Formula	Space group	Method	Remark	Alloy formation enthalpy from the I4/mmm parent compounds Ba2MgF6 and Pb2MgF6 [meV per atom]
BaPb3Mg2F12	Amm2	DFT-LDA	doubtful: it includes the strain energy of another functional's geometry	-7.878